Simulation summary

Compound; Symmetry; Case; Functional; E_f [eV]
Cs2CdS2; Ibam; neutral Cd vacancy, Cd-rich; r²SCAN+rVV10; 3.37
LiSi5BO12; P1; neutral Si vacancy, Si-rich; r²SCAN; 11.96